Simulation summary

Calculations on the (311) surface of diamond cubic tin (7.9 Å film with H-terminated surfaces) with r²SCAN yield a nucleus-to-nucleus film thickness excluding hydrogen atoms of 7.609 Å and a smallest separation between two non-hydrogen atoms of 2.813 Å.
With HSE, we obtain for the (100) surface of Sn2Si5 (C2/m) (16.4 Å film with H-terminated surfaces) a nucleus-to-nucleus film thickness excluding hydrogen atoms of 16.15 Å and a smallest separation between two non-hydrogen atoms of 2.329 Å.
Calculations on the (010) surface of Sn2GeSi (Ama2) (12.1 Å film with H-terminated surfaces) with r²SCAN yield a nucleus-to-nucleus film thickness excluding hydrogen atoms of 10.49 Å and a smallest separation between two non-hydrogen atoms of 2.414 Å.
Calculations on the (110) surface of SnGe5 (Cmc21) (12.3 Å film, hydrogen-capped) with r²SCAN yield a nucleus-to-nucleus film thickness excluding hydrogen atoms of 10.23 Å and a smallest separation between two non-hydrogen atoms of 2.439 Å.
Calculations on the (001) surface of Ge3Si2 (I4_1/amd) (20.9 Å film with H-terminated surfaces) with HSE yield a nucleus-to-nucleus film thickness excluding hydrogen atoms of 19.51 Å and a smallest separation between two non-hydrogen atoms of 2.374 Å.
Calculations on the (0001) surface of SiGe (P-6m2) (12.9 Å film with H-terminated surfaces) with r²SCAN yield a nucleus-to-nucleus film thickness excluding hydrogen atoms of 10.38 Å and a smallest separation between two non-hydrogen atoms of 2.364 Å.
Calculations on the (100) surface of SnSi3 (Pmmn) (8.1 Å film with H-terminated surfaces) with HSE yield a nucleus-to-nucleus film thickness excluding hydrogen atoms of 6.158 Å and a smallest separation between two non-hydrogen atoms of 2.340 Å.
Calculations on the (100) surface of Si2GeSn (Fmm2) (12.1 Å film with H-terminated surfaces) with r²SCAN yield a nucleus-to-nucleus film thickness excluding hydrogen atoms of 10.32 Å and a smallest separation between two non-hydrogen atoms of 2.344 Å.
Calculations on the (10-10) surface of 4H-silicon carbide (P6_3mc) (8.0 Å film with H-terminated surfaces) with r²SCAN yield a nucleus-to-nucleus film thickness excluding hydrogen atoms of 7.073 Å and a smallest separation between two non-hydrogen atoms of 1.871 Å.